Computed values

At the DFT-r2SCAN level, tetragonal Cu5Zn2Si (copper zinc silicide) (I4/mmm) shows an optical reflectivity R at 450 nm of 54 %, an optical reflectivity R at 550 nm of 66 %, an optical reflectivity R at 633 nm of 64 % and an optical reflectivity R at 650 nm of 66 %. According to DFT-r2SCAN, V6Mo5Rh (Immm) has an optical reflectivity R at 450 nm of 58 %, an optical reflectivity R at 550 nm of 60 %, an optical reflectivity R at 633 nm of 64 % and an optical reflectivity R at 650 nm of 65 %. At the DFT-r2SCAN level, hexagonal intermetallic Y3Mg3NiPt2 (P-62m) shows an optical reflectivity R at 450 nm of 56 %, an optical reflectivity R at 550 nm of 62 %, an optical reflectivity R at 633 nm of 55 % and an optical reflectivity R at 650 nm of 53 %. According to DFT-r2SCAN, MgPdIn4 (I4/mcm) has an optical reflectivity R at 450 nm of 73 %, an optical reflectivity R at 550 nm of 73 %, an optical reflectivity R at 633 nm of 71 % and an optical reflectivity R at 650 nm of 70 %. At the DFT-r2SCAN level, orthorhombic intermetallic Pd2Au3 (Cmcm) shows an optical reflectivity R at 450 nm of 53 %, an optical reflectivity R at 550 nm of 58 %, an optical reflectivity R at 633 nm of 61 % and an optical reflectivity R at 650 nm of 61 %. According to DFT-r2SCAN, cubic intermetallic ScHfRu2 (Fm-3m) has an optical reflectivity R at 450 nm of 43 %, an optical reflectivity R at 550 nm of 47 %, an optical reflectivity R at 633 nm of 49 % and an optical reflectivity R at 650 nm of 49 %. At the DFT-r2SCAN level, monoclinic La4Ga2Si5 (lanthanum gallium silicide) (P2/m) shows an optical reflectivity R at 450 nm of 48 %, an optical reflectivity R at 550 nm of 49 %, an optical reflectivity R at 633 nm of 53 % and an optical reflectivity R at 650 nm of 54 %. According to DFT-r2SCAN, orthorhombic intermetallic La6Zn2Al (Immm) has an optical reflectivity R at 450 nm of 64 %, an optical reflectivity R at 550 nm of 67 %, an optical reflectivity R at 633 nm of 67 % and an optical reflectivity R at 650 nm of 67 %. According to DFT-r2SCAN, monoclinic intermetallic Y2In2Al (C2/m) has an optical reflectivity R at 450 nm of 48 %, an optical reflectivity R at 550 nm of 50 %, an optical reflectivity R at 633 nm of 49 % and an optical reflectivity R at 650 nm of 49 %. According to DFT-r2SCAN, tetragonal intermetallic Ti2Co2CuAl5 (P4/mbm) has an optical reflectivity R at 450 nm of 52 %, an optical reflectivity R at 550 nm of 53 %, an optical reflectivity R at 633 nm of 59 % and an optical reflectivity R at 650 nm of 60 %. At the DFT-r2SCAN level, orthorhombic Tb2RuB6 (terbium ruthenium boride) (Pbam) shows an optical reflectivity R at 450 nm of 45 %, an optical reflectivity R at 550 nm of 48 %, an optical reflectivity R at 633 nm of 47 % and an optical reflectivity R at 650 nm of 47 %. At the DFT-r2SCAN level, monoclinic Sc3PSe2 (C2/m) shows an optical reflectivity R at 450 nm of 24 %, an optical reflectivity R at 550 nm of 19 %, an optical reflectivity R at 633 nm of 19 % and an optical reflectivity R at 650 nm of 21 %. According to DFT-r2SCAN, tetragonal Y2Pt4AgGe3 (yttrium platinum silver germanide) (P-4m2) has an optical reflectivity R at 450 nm of 40 %, an optical reflectivity R at 550 nm of 39 %, an optical reflectivity R at 633 nm of 49 % and an optical reflectivity R at 650 nm of 53 %. At the DFT-r2SCAN level, orthorhombic intermetallic Sr4InSn3 (Pmm2) shows an optical reflectivity R at 450 nm of 46 %, an optical reflectivity R at 550 nm of 48 %, an optical reflectivity R at 633 nm of 42 % and an optical reflectivity R at 650 nm of 41 %. At the DFT-r2SCAN level, tetragonal Zr2Cu2Si2AsP (P4mm) shows an optical reflectivity R at 450 nm of 44 %, an optical reflectivity R at 550 nm of 48 %, an optical reflectivity R at 633 nm of 49 % and an optical reflectivity R at 650 nm of 49 %. At the DFT-r2SCAN level, tetragonal intermetallic Ba2PdAu7 (P-4m2) shows an optical reflectivity R at 450 nm of 41 %, an optical reflectivity R at 550 nm of 46 %, an optical reflectivity R at 633 nm of 49 % and an optical reflectivity R at 650 nm of 50 %. According to DFT-r2SCAN, orthorhombic LaYAlGe (lanthanum yttrium aluminum germanide) (Amm2) has an optical reflectivity R at 450 nm of 47 %, an optical reflectivity R at 550 nm of 44 %, an optical reflectivity R at 633 nm of 45 % and an optical reflectivity R at 650 nm of 46 %. At the DFT-r2SCAN level, cubic intermetallic TaZn3 (Pm-3m) shows an optical reflectivity R at 450 nm of 44 %, an optical reflectivity R at 550 nm of 38 %, an optical reflectivity R at 633 nm of 39 % and an optical reflectivity R at 650 nm of 41 %. At the DFT-r2SCAN level, orthorhombic Ti2Nb4Ge5 (titanium niobium germanide) (Ibam) shows an optical reflectivity R at 450 nm of 49 %, an optical reflectivity R at 550 nm of 49 %, an optical reflectivity R at 633 nm of 49 % and an optical reflectivity R at 650 nm of 49 %. At the DFT-r2SCAN level, orthorhombic intermetallic Pd4Sn (Fdd2) shows an optical reflectivity R at 450 nm of 53 %, an optical reflectivity R at 550 nm of 58 %, an optical reflectivity R at 633 nm of 60 % and an optical reflectivity R at 650 nm of 60 %. According to DFT-r2SCAN, monoclinic intermetallic Ag2AuGa2 (C2/c) has an optical reflectivity R at 450 nm of 73 %, an optical reflectivity R at 550 nm of 71 %, an optical reflectivity R at 633 nm of 71 % and an optical reflectivity R at 650 nm of 71 %. At the DFT-r2SCAN level, tetragonal intermetallic Hf5RuZn4 (P4/mmm) shows an optical reflectivity R at 450 nm of 53 %, an optical reflectivity R at 550 nm of 56 %, an optical reflectivity R at 633 nm of 58 % and an optical reflectivity R at 650 nm of 58 %. According to DFT-r2SCAN, monoclinic intermetallic Pd4Pt2Bi (C2/m) has an optical reflectivity R at 450 nm of 60 %, an optical reflectivity R at 550 nm of 63 %, an optical reflectivity R at 633 nm of 66 % and an optical reflectivity R at 650 nm of 67 %. At the DFT-r2SCAN level, tetragonal vanadium dihydride (I4/mmm) shows an optical reflectivity R at 450 nm of 45 %, an optical reflectivity R at 550 nm of 51 %, an optical reflectivity R at 633 nm of 52 % and an optical reflectivity R at 650 nm of 53 %.